First-principles data

| formula | symmetry | case | method | remark | result |
|---|---|---|---|---|---|
| ferroelectric LiO₃Ta | R3c | Cu interstitial | DD-RSH-CAM | this charge state isn't settled | nearest-neighbour distance dNN of Cu (neighbour: O), charge +5 1.95 Å; nearest-neighbour distance dNN of Cu (neighbour: O), charge +3 1.97 Å; nearest-neighbour distance dNN of Cu (neighbour: O), charge +2 1.98 Å; nearest-neighbour distance dNN of Cu (neighbour: O), charge +1 2.03 Å; nearest-neighbour distance dNN of Cu (neighbour: O), charge 0 2.03 Å |
| zeta-Nb₂O₅ | - | Cu replacing Nb | hybrid DFT (HSE06) | this charge state isn't settled | nearest-neighbour distance dNN of Cu (neighbour: O), charge +4 1.91 Å; off-center displacement of Cu (charge state +4) 0.40 Å |
| ordered inverse spinel O₄SnZn₂ | P4₁22 | Cu replacing Sn | DD-RSH-CAM | this charge state isn't settled | nearest-neighbour distance dNN of Cu (neighbour: O), charge +1 1.95 Å; off-center displacement of Cu (charge state +1) 0.12 Å; nearest-neighbour distance dNN of Cu (neighbour: O), charge 0 1.94 Å; off-center displacement of Cu (charge state 0) 0.09 Å; nearest-neighbour distance dNN of Cu (neighbour: O), charge -1 1.94 Å; off-center displacement of Cu (charge state -1) 0.02 Å |